First-principles data

* low quartz (O2Si), Sb dopant on a Si site, charge 0, spin 1/2, about C1 symmetry, nucleus: O with 1 Si at 1.62 Å and 1 Sb at 1.90 Å, 1.9 Å from the atom with the most spin: DFT-HSE06 N_p↑ − N_p↓ in the atom's PAW sphere 0.033 electrons
* tetragonal SrTiO3 (I4/mcm), Al on Ti's site, charge +1, spin 1, about C1 symmetry, nucleus: Ti with 6 O at 1.84 to 2.14 Å, 2.14 Å from the atom with the most spin, mean of 2 alike: DFT-HSE06 (remark: some of the distortion may be the host's own) N_p↑ − N_p↓ in the atom's PAW sphere -0.003 electrons, integrated d spin density inside the atomic PAW sphere -0.018 electrons
* baddeleyite-type HfO2, Co dopant on a Hf site, charge -2, spin 3/2, about C1 symmetry, nucleus: O with 3 Hf at 2.10 to 2.19 Å and 1 Co at 2.22 Å, 2.22 Å from the atom with the most spin: DFT-HSE06 N_p↑ − N_p↓ in the atom's PAW sphere 0.018 electrons
* alpha-Al2O3, interstitial C atom, charge +3, spin 1/2, about C1 symmetry, nucleus: O with 1 C at 1.38 Å and 3 Al at 1.98 to 2.17 Å, 1.38 Å from the atom with the most spin: DFT-HSE06 (remark: a lower, rearranged state exists) N_p↑ − N_p↓ in the atom's PAW sphere 0.040 electrons
* beta-Si3N4 (P63/m), Al on Si's site next to interstitial H, charge -1, spin 1/2, about Cs symmetry, nucleus: N with 3 Si at 1.73 to 1.75 Å, 2.46 Å from the atom with the most spin: DFT-HSE06 (remark: this charge is never the stable one) N_p↑ − N_p↓ in the atom's PAW sphere 0.029 electrons
* sinoite (N2OSi2), pair made of antisite O on the N sublattice and a vacancy on the Si sublattice, charge -2, spin 1/2, about C1 symmetry, nucleus: N with 2 Si at 1.63 to 1.64 Å, 2.93 Å from the atom with the most spin: DFT-HSE06 N_p↑ − N_p↓ in the atom's PAW sphere 0.039 electrons
* GaInO4Zn (P2/m, monoclinic), pair made of antisite Ga on the Zn sublattice and a vacancy on the Zn sublattice, Ga and Zn ordered in rows, charge 0, spin 1/2, about Cs symmetry, nucleus: O with 3 In at 2.22 Å, with the most spin: DFT-HSE06 (remark: this charge is never the stable one) N_p↑ − N_p↓ in the atom's PAW sphere 0.683 electrons
* rutile O2Ti, Fe dopant on a Ti site, charge -2, spin 2, about D2h symmetry, nucleus: O with 2 Ti at 1.86 Å and 1 Fe at 2.10 Å, 2.1 Å from the atom with the most spin, mean of 4 alike: DFT-HSE06 N_p↑ − N_p↓ in the atom's PAW sphere 0.023 electrons